Simulation summary

Within r²SCAN on HSE06 geometries, the Si-Ti pair (SiC–TiSi) in 4H-SiC (4H, charge state +3, S = 1/2, C(k) and Si(k) sites, approx. Cs symmetry) (remark: the ground state is unsure) is found to have a total spin-up minus spin-down population of the C atoms of 0.17 electrons, a total spin-up minus spin-down population of the Si atoms of 0.25 electrons and a total spin-up minus spin-down population of the Ti atoms of 0.58 electrons.

Within HSE06, the O–vacancy pair (OC–VC) in C [No. 227] (q = +1, S = 1/2, approximate Cs symmetry) (remark: may be spin-contaminated) is found to have a total spin-up minus spin-down population of the C atoms of 0.99 electrons and a total spin-up minus spin-down population of the O atoms of 0.01 electrons.

Within r²SCAN on HSE06 geometries, C on O's site next to Nb on Zr's site in monoclinic ZrO2 [P21/c] (charge -2, spin 1/2, on the O site with 4 Zr at a mean 2.21 Å, about C1 symmetry) is found to have a total spin-up minus spin-down population of the C atoms of 0.00 electrons, a total spin-up minus spin-down population of the Nb atoms of 0.67 electrons, a total spin-up minus spin-down population of the O atoms of 0.18 electrons and a total spin-up minus spin-down population of the Zr atoms of 0.15 electrons.

Within PBEsol on HSE06 geometries, the C–vacancy pair (CGe–VGe) in diamond-cubic Ge [No. 227] (measured cell parameters, net charge -3, electron spin 1/2, defect symmetry close to Cs) is found to have a total spin-up minus spin-down population of the C atoms of 0.34 electrons and a total spin-up minus spin-down population of the Ge atoms of 0.66 electrons.